Q: What does PET-MAD, on a structure that it relaxed and DFT didn't give for a (110) slab of GaCuRh2 (space group No. 225)?
A: The adsorption energy of atomic carbon with the structure optimized and evaluated by a machine-learning potential is 1.30 eV, the energy of adsorption of CH3 from a machine-learning force field (MLFF) at the MLFF-relaxed geometry is 0.27 eV and the ΔE_ads(C) − ΔE_ads(CH3) (MLIP energies, MLIP-relaxed geometry) is 1.03 eV.

Task: estimate the PET-MAD, on a structure that it relaxed and DFT didn't result for a (01-11) slab of Ga3Pd2 (space group No. 164).
Answer: adsorption energy of atomic carbon with the structure optimized and evaluated by a machine-learning potential 3.80 eV, energy of adsorption of CH3 from a machine-learning force field (MLFF) at the MLFF-relaxed geometry 0.41 eV and ΔE_ads(C) − ΔE_ads(CH3) (MLIP energies, MLIP-relaxed geometry) 3.39 eV

Task: estimate the learned potential, on a structure that it relaxed and DFT didn't result for a (110) slab of Ga2PtNi (space group No. 225).
Answer: adsorption energy of atomic carbon with the structure optimized and evaluated by a machine-learning potential 3.40 eV, energy of adsorption of CH3 from a machine-learning force field (MLFF) at the MLFF-relaxed geometry 0.93 eV and ΔE_ads(C) − ΔE_ads(CH3) (MLIP energies, MLIP-relaxed geometry) 2.47 eV

Q: What does learned potential, on a structure that it relaxed and DFT didn't give for a (100) slab of PdAsTe (space group No. 198)?
A: The adsorption energy of atomic carbon with the structure optimized and evaluated by a machine-learning potential is 4.04 eV, the energy of adsorption of CH3 from a machine-learning force field (MLFF) at the MLFF-relaxed geometry is 0.33 eV and the ΔE_ads(C) − ΔE_ads(CH3) (MLIP energies, MLIP-relaxed geometry) is 3.71 eV.

Q: What does learned potential, on a structure that it relaxed and DFT didn't give for a (001) slab of Cu3Mg (space group No. 59)?
A: The adsorption energy of atomic carbon with the structure optimized and evaluated by a machine-learning potential is 3.45 eV, the energy of adsorption of CO from a machine-learning force field (MLFF) at the MLFF-relaxed geometry is -0.44 eV and the ΔE_ads(C) − ΔE_ads(CO) (MLIP energies, MLIP-relaxed geometry) is 3.89 eV.

Task: estimate the PET-MAD, on a structure that it relaxed and DFT didn't result for a (001) slab of Pb2Pt6P (space group No. 139).
Answer: adsorption energy of atomic carbon with the structure optimized and evaluated by a machine-learning potential 3.53 eV, energy of adsorption of CH3 from a machine-learning force field (MLFF) at the MLFF-relaxed geometry 0.61 eV and ΔE_ads(C) − ΔE_ads(CH3) (MLIP energies, MLIP-relaxed geometry) 2.92 eV

Q: What does learned potential, on a structure that it relaxed and DFT didn't give for a (010) slab of TlFe2As2 (space group No. 63)?
A: The adsorption energy of atomic carbon with the structure optimized and evaluated by a machine-learning potential is 2.66 eV, the adsorption energy of atomic oxygen with the structure optimized and evaluated by a machine-learning potential is 1.28 eV and the E_ads(C) − E_ads(O) (MLIP relaxation and energies) is 1.38 eV.

Task: estimate the learned potential, on a structure that it relaxed and DFT didn't result for the (001) surface of LaPdBi2 (space group P4/nmm).
Answer: adsorption energy of atomic carbon with the structure optimized and evaluated by a machine-learning potential 3.90 eV, energy of adsorption of CH3 from a machine-learning force field (MLFF) at the MLFF-relaxed geometry 0.84 eV and ΔE_ads(C) − ΔE_ads(CH3) (MLIP energies, MLIP-relaxed geometry) 3.06 eV